HSE06 + spin-orbit coupling gives the Al0.375In0.625P–Ga0.8125Al0.1875As heterointerface (substrate: GaAs(001)) a CBM of the second layer relative to the first layer of -0.145 eV, a VBM of the first layer relative to the second layer of -0.506 eV, a theoretical energy gap of the first layer of 2.185 eV and a theoretical energy gap of the second layer of 1.534 eV.
HSE06 + spin-orbit coupling predicts that Zn0.5Cd0.5Se/CdS0.9375Te0.0625 on InP(001) has a CBM of the second layer relative to the first layer of -0.219 eV, a VBM of the first layer relative to the second layer of 0.257 eV, a theoretical energy gap of the first layer of 1.751 eV and a theoretical energy gap of the second layer of 1.790 eV.
HSE06 + spin-orbit coupling predicts that the Hg0.3125Cd0.25Mg0.4375S–Mg0.5Zn0.5Se heterointerface (substrate: GaAs(001)) has a CBM of the second layer relative to the first layer of 1.001 eV, a VBM of the first layer relative to the second layer of -0.317 eV, a theoretical energy gap of the first layer of 2.183 eV and a theoretical energy gap of the second layer of 2.867 eV.
HSE06 + spin-orbit coupling gives the AlP0.625As0.375–In0.125Ga0.875As0.5625P0.4375 heterointerface (substrate: GaP(001)) a CBM of the second layer relative to the first layer of 0.528 eV, a VBM of the first layer relative to the second layer of -0.767 eV, a theoretical energy gap of the first layer of 1.904 eV and a theoretical energy gap of the second layer of 1.666 eV.
HSE06 + spin-orbit coupling gives Si0.5Ge0.5/Si0.90625Sn0.09375 on Si0.5Ge0.5(110) a CBM of the second layer relative to the first layer of -0.240 eV, a VBM of the first layer relative to the second layer of 0.113 eV, a theoretical energy gap of the first layer of 0.991 eV and a theoretical energy gap of the second layer of 0.863 eV.
HSE06 + spin-orbit coupling gives the Zn0.1875Cd0.1875Mg0.625S–magnesium sulfide heterointerface (substrate: GaAs(001)) a CBM of the second layer relative to the first layer of 0.463 eV, a VBM of the first layer relative to the second layer of 0.399 eV, a theoretical energy gap of the first layer of 3.673 eV and a theoretical energy gap of the second layer of 4.534 eV.
HSE06 + spin-orbit coupling predicts that Al0.4375Ga0.5625Sb/InAs on InAs0.75Sb0.25(001) has a CBM of the second layer relative to the first layer of -1.212 eV, a VBM of the first layer relative to the second layer of 0.325 eV, a theoretical energy gap of the first layer of 1.011 eV and a theoretical energy gap of the second layer of 0.124 eV.
HSE06 + spin-orbit coupling gives the In0.4375Al0.3125Ga0.25P–Al0.75In0.25P heterointerface (substrate: GaAs(001)) a CBM of the second layer relative to the first layer of -0.269 eV, a VBM of the first layer relative to the second layer of 0.171 eV, a theoretical energy gap of the first layer of 2.147 eV and a theoretical energy gap of the second layer of 2.049 eV.
HSE06 + spin-orbit coupling predicts that the gallium antimonide–Mg0.0625Zn0.9375Te heterointerface (substrate: GaSb(110)) (remark: this method failed a lab check: barrier for electrons) has a CBM of the second layer relative to the first layer of 0.548 eV.
HSE06 + spin-orbit coupling predicts that the silicon–Ge0.65625Si0.34375 heterointerface (substrate: Ge(001)) has a CBM of the second layer relative to the first layer of 0.589 eV, a VBM of the first layer relative to the second layer of -0.321 eV, a theoretical energy gap of the first layer of 0.469 eV and a theoretical energy gap of the second layer of 0.737 eV.
HSE06 + spin-orbit coupling gives the Ga0.4375Al0.5625N–Ga0.3125Al0.6875N heterointerface (substrate: AlN(0001)) a CBM of the second layer relative to the first layer of 0.182 eV, a theoretical energy gap of the first layer of 4.539 eV and a theoretical energy gap of the second layer of 4.797 eV.
HSE06 + spin-orbit coupling predicts that the Ga0.0625In0.9375Sb–Al0.125In0.875Sb heterointerface (substrate: InSb(001)) (remark: a layer has next to no gap) has a CBM of the second layer relative to the first layer of 0.168 eV, a VBM of the first layer relative to the second layer of 0.042 eV, a theoretical energy gap of the first layer of 0.025 eV and a theoretical energy gap of the second layer of 0.234 eV.